crystal & symmetry & functional & result \\
\hline
TlBa3US6 & R-3c & r2SCAN+rVV10 & electrons per atom (filled shells, U 5f) 2.8; band centre from the valence band top (filled shells, U 5f) -1.04 eV; electrons per atom (filled shells, S 3p) 4.9; band centre from the valence band top (filled shells, S 3p) -1.99 eV \\
Cs2PdPt3O6 & R-3m & r2SCAN shifted to the HSE06 gap & calculated onset above band gap 0.33 eV; onset of direct absorption at 10 per μm 1.62 eV; direct absorption at 589 nm 10 per μm; efficiency of an ideal solar cell 0.5 μm thick by direct absorption 22.5 % \\
BaBiCoO4 & P-1 & r2SCAN+U & electron effective mass 38.00 electron masses \\
Tl2MoI4Cl2 & P-1 & r2SCAN+U+rVV10 & mean Bader basin volume (Tl) 31.1 Å³; mean Bader basin volume (Mo) 15.7 Å³; mean Bader basin volume (I) 42.1 Å³; mean Bader basin volume (Cl) 28.3 Å³ \\
Ca3Th2ZrP6 & C2/m & r²SCAN & electron effective mass 0.27 electron masses \\
Ni2CuSi4 & R-3m & r²SCAN & plasma frequency 6.17 eV; rms Fermi velocity 9.07 ×10⁵ m/s; resistivity times mean free path 12.1 ×10⁻¹⁶ Ω m²; lowest plasma frequency 3.62 eV; highest plasma frequency 7.11 eV; resistivity times mean free path along best axis 9.21 ×10⁻¹⁶ Ω m² \\
Y3Au2Ga7 & Cmmm & r²SCAN & plasma frequency 4.52 eV; rms Fermi velocity 6.22 ×10⁵ m/s; resistivity times mean free path 16.2 ×10⁻¹⁶ Ω m²; lowest plasma frequency 2.76 eV; highest plasma frequency 5.24 eV; resistivity times mean free path along best axis 12.3 ×10⁻¹⁶ Ω m² \\
Hf3Fe8Sn & R3m & r²SCAN & volume 14.4 Å³ per atom \\